DFT-r2SCAN run on PtPdNi2, (11-20) film, about 8 Å thick, with Fe for the outermost Pd finished: average DOS within approximately ±0.2 eV of the Fermi level = 0.811 states/eV per atom, degree of spin polarisation around EF = -64.25 %, maximum site-projected spin moment = 3.451 μB
DFT-PBEsol run on CoPt₄, (10-11) film, slab thickness ca. 7 Å, Miller indices {733} referred to the underlying cubic lattice finished: average DOS within approximately ±0.2 eV of the Fermi level = 1.484 states/eV per atom, degree of spin polarisation around EF = -17.08 %, maximum site-projected spin moment = 2.006 μB
DFT-HSE06 run on Ni₂AuSn [I4/mmm], (101)-oriented surface, 13.2 Å thin film finished: average DOS within approximately ±0.2 eV of the Fermi level = 0.401 states/eV per atom
DFT (LDA) run on SrAg2Zn [R3m], (11-20) surface, 4.5 Å film finished: average DOS within approximately ±0.2 eV of the Fermi level = 0.342 states/eV per atom
DFT-PBEsol run on Sr₂Ag [I4/mcm] finished: average DOS within approximately ±0.2 eV of the Fermi level = 0.848 states/eV per atom
DFT-PBEsol run on Ag₄SnSe₅ [I4/m] finished: average DOS within approximately ±0.2 eV of the Fermi level = 0.462 states/eV per atom, shear modulus (VRH average) = 24.76 GPa, Young's modulus E in the Hill approximation = 67.04 GPa, single-crystal elastic constant C11 = 118.1 GPa, single-crystal elastic constant C12 = 54.66 GPa, single-crystal elastic constant C13 = 49.03 GPa
DFT-r2SCAN run on Sr₄CaZn [P4/mmm], (110)-oriented surface, 11.1 Å thin film (remark: doubtful) finished: average DOS within approximately ±0.2 eV of the Fermi level = 1.120 states/eV per atom
DFT-PBEsol run on RhSn₄ [I4₁/acd], (110)-oriented surface, 6.6 Å thin film finished: average DOS within approximately ±0.2 eV of the Fermi level = 0.578 states/eV per atom
BEEF-vdW run on RuFeIr₃, (001) film, film thickness ~10 Å, plane indexed on the ordered lattice, Co replacing the outermost Ir atoms finished: average DOS within approximately ±0.2 eV of the Fermi level = 1.428 states/eV per atom, degree of spin polarisation around EF = -4.35 %, maximum site-projected spin moment = 2.128 μB
DFT (LDA) run on ScHfIr₂, (100) film, parent-cubic {110} orientation, thickness of about 9 Å, with replacement of the outermost iridium by platinum finished: average DOS within approximately ±0.2 eV of the Fermi level = 0.535 states/eV per atom
mBEEF run on Mg₄Rh₂Ag₃ [P-3m1] finished: average DOS within approximately ±0.2 eV of the Fermi level = 0.301 states/eV per atom
DFT (LDA) run on Zr₂PtPdGa₂ [P-6m2], (11-20)-oriented surface, 11.2 Å thin film finished: average DOS within approximately ±0.2 eV of the Fermi level = 0.715 states/eV per atom
DFT-r2SCAN run on InGa4Al [C2/m], (110) surface, 11.8 Å film (remark: doubtful) finished: average DOS within approximately ±0.2 eV of the Fermi level = 0.344 states/eV per atom
DFT-PBEsol run on ScHf2Si2 [P4/mbm], (100) surface, 7.0 Å film finished: average DOS within approximately ±0.2 eV of the Fermi level = 1.124 states/eV per atom
GAM run on TaNi₄P₂ [P4₂/mnm], (001)-oriented surface, 3.5 Å thin film finished: average DOS within approximately ±0.2 eV of the Fermi level = 0.821 states/eV per atom
DFT-r2SCAN run on Ba3CaMg [Cmcm], (001) surface, 9.3 Å film finished: average DOS within approximately ±0.2 eV of the Fermi level = 1.537 states/eV per atom
DFT-PBEsol run on LaNi₂GeSb [P4/nmm], (110)-oriented surface, 4.3 Å thin film finished: average DOS within approximately ±0.2 eV of the Fermi level = 0.776 states/eV per atom
r2SCAN+D3(BJ)-ATM run on In₂Ga₂N₃As [R3m] finished: average DOS within approximately ±0.2 eV of the Fermi level = 0.063 states/eV per atom
DFT-PBEsol run on NiPtBi₂ [P-3m1], (11-20)-oriented surface, 6.4 Å thin film (remark: doubtful) finished: average DOS within approximately ±0.2 eV of the Fermi level = 0.675 states/eV per atom
N12 run on Y3RhGa3Sn2 [P-62m] finished: average DOS within approximately ±0.2 eV of the Fermi level = 0.350 states/eV per atom
DFT-HSE06 run on VGaO₂ [R-3m], (11-20)-oriented surface, 4.1 Å thin film finished: average DOS within approximately ±0.2 eV of the Fermi level = 0.288 states/eV per atom
optB88-vdW run on NbSi [P2₁3] finished: average DOS within approximately ±0.2 eV of the Fermi level = 0.543 states/eV per atom
DFT-r2SCAN run on UVC₂ [Pnma], (100)-oriented surface, 8.3 Å thin film (remark: doubtful: the cell isn't fully relaxed) finished: average DOS within approximately ±0.2 eV of the Fermi level = 0.648 states/eV per atom, degree of spin polarisation around EF = 39.82 %, maximum site-projected spin moment = 1.724 μB
DFT-PBEsol run on ScRhCuAl [F-43m], (110)-oriented surface, 13.1 Å thin film finished: average DOS within approximately ±0.2 eV of the Fermi level = 0.592 states/eV per atom
HSE03 run on Ta₁₀W [C2/m], (001)-oriented surface, 6.2 Å thin film finished: average DOS within approximately ±0.2 eV of the Fermi level = 0.942 states/eV per atom
DFT-r2SCAN run on Ag₂In₃ [P4/mbm] (remark: doubtful) finished: average DOS within approximately ±0.2 eV of the Fermi level = 0.357 states/eV per atom
DFT (LDA) run on MgAg₅Ga₆ [C2/m], (010)-oriented surface, 8.8 Å thin film (remark: doubtful) finished: average DOS within approximately ±0.2 eV of the Fermi level = 0.355 states/eV per atom
TM run on TaW₂B₄ [Immm] finished: average DOS within approximately ±0.2 eV of the Fermi level = 0.304 states/eV per atom
r2SCAN+rVV10 run on Hf₅Te₄ [I4/m], (110)-oriented surface, 7.5 Å thin film finished: average DOS within approximately ±0.2 eV of the Fermi level = 0.298 states/eV per atom
DFT-r2SCAN run on SrMg₆La₅, (001) film, parent-cubic {110} orientation, thickness of about 8 Å, with replacement of the outermost lanthanum by lutetium (remark: doubtful) finished: average DOS within approximately ±0.2 eV of the Fermi level = 1.050 states/eV per atom
DFT (LDA) run on ZrNi₂Ga, (110) film, ~8 Å thick, outermost Ga replaced by In finished: average DOS within approximately ±0.2 eV of the Fermi level = 0.667 states/eV per atom
SOGGA run on Sc₆Sb₅Se [C2/m], (010)-oriented surface, 18.3 Å thin film finished: average DOS within approximately ±0.2 eV of the Fermi level = 0.398 states/eV per atom